Simulation summary

We ran PBEsol on the V_Sc× defect in MgSc₂In (space group Pmmm, #47) (32-site supercell, all Δμ = 0 relative to the elemental phases) and found that its formation energy is 1.75 eV.
When Y₃TaPd₁₂ (space group P4/mmm, #123) is calculated with r2SCAN, the density of states within about 0.4 eV of the Fermi level is 0.255 states/eV per atom.
When the Li_Pd defect in La₂PdAgSb₄ (space group P-4m2, #115) (1/4 substitution) is calculated with PBEsol, the substitution energy is -0.25 eV.
We ran HSE06 on the (001) surface of UPO₄Cl (space group Cmcm, #63) (d_slab = 3.5 Å) and found that its ionization energy is 7.19 eV.
When Ir₄AgRh₂ (space group Amm2, #38) is calculated with PBEsol, the formation energy is 0.18 eV/atom.
We ran HSE06 on the (11-20) surface of SrCuO₆I (space group P312, #149) (d_slab = 10.3 Å) and found that its electron affinity is 5.30 eV.
We ran HSE06+D3(BJ) on the Br_Cl defect (site 2 of 2) in Ti₂HgCl₄ (space group P-1, #2) (1/16 substitution) (remark: doubtful: the cells may differ in a second way, such as a distortion that only some of them made, so their differences needn't come from the stated change) and found that its calculated widest gap near the Fermi level is 0.874 eV and its calculated gap between filled and empty levels is 0.874 eV.
We ran HSE03 on the (100) surface of YNiCuSi₂ (space group I-4m2, #119) (d_slab = 11.8 Å) and found that its density of states within about 0.2 eV of the Fermi level is 0.423 states/eV per atom.
When the (110) surface of Ta8Co (space group I4/mmm) (6.8 Å film) is calculated with r2SCAN+rVV10, the density of states within about 0.2 eV of the Fermi level is 1.115 states/eV per atom.
We ran SevenNet-l3i5 (machine-learned potential) on the (010) surface of HfZr3S6 (space group C2/m) (21.3 Å film) and found that its surface energy is 0.47 J/m2.
We ran BEEF-vdW on MgYAg (space group P-62m) and found that its calculated band gap is 0.00 eV.
We ran v2-sregTM on the V_O× defect in Ba₃SbO₆ (space group R-3, #148) (30-atom simulation cell) and found that its density of states within about 0.4 eV of the Fermi level is 0.578 states/eV per atom.
When the V_Si× defect (next to 6 Hf and 3 Ti) in HfTiSi (space group P31m, #157) (27-atom simulation cell) is calculated with PBEsol+DMFT, the largest lasting moment of a d shell in the paramagnet is 0.166 μB and the largest instantaneous moment of a d shell is 1.646 μB.
When the (100) surface of Li₂WO₄-IV (d_slab = 9.8 Å) is calculated with PBEsol, the electron affinity is 2.08 eV.
When RbIF (space group I4/mmm, #139) is calculated with PBEsol, the volume is 29.7 Å³/atom.
When SrMnSi (space group P4/nmm, #129) is calculated with r2SCAN, the net magnetic moment is 0.82 μB/atom.
When a neutral H interstitial in NaBaGaF6 (space group P312) (27-atom cell) is calculated with RS-DDH, the calculated widest gap near the Fermi level is 8.760 eV, the calculated gap between filled and empty levels is 8.760 eV, the net spin moment of the cell is 1 μB and the largest spin moment on one atom is 0.856 μB.
When Sr substituting for Ti in MoSi2-type Ti2Pd (space group I4/mmm) (1 in 18) is calculated with r2SCAN+SOC, the density of states within about 0.4 eV of the Fermi level is 0.791 states/eV per atom.
When a neutral O vacancy (next to 2 Ru and 1 W) in WRuO4 (space group Cmmm) (24-atom cell) is calculated with revTPSS, the density of states within about 0.4 eV of the Fermi level is 0.465 states/eV per atom.
When La₄YAu₅ (space group P4/mmm, #123) is calculated with BEEF-vdW, the density of states within about 0.2 eV of the Fermi level is 0.944 states/eV per atom.
We ran HISS on the (100) surface of Y₄CSn₂ (space group I4/mmm, #139) (d_slab = 4.7 Å) and found that its ionization energy is 3.30 eV.
When S substituting for O (site 1 of 4) in CaGa4O7 (space group C2/c) (1 in 14) is calculated with MACE-MPA-0 (machine-learned potential), the substitution energy is 3.19 eV.
When the (100) surface of Nb₃N (space group Pnma, #62) (d_slab = 13.7 Å) is calculated with r2SCAN, the mean distance to the nearest neighbour is 2.136 Å, the distance between the film's outermost nuclei is 12.39 Å and the shortest distance between two atoms is 2.096 Å.
We ran r2SCAN on the V_O× defect (1-fold site) in a sheet of CoTeMoO₆ (36-atom simulation cell) (remark: not the ground state) and found that its height between the outermost atoms is 7.630 Å, its mean outward shift of the defect site's first shell of neighbours is -0.031 Å and its largest shift of a host atom is 3.209 Å.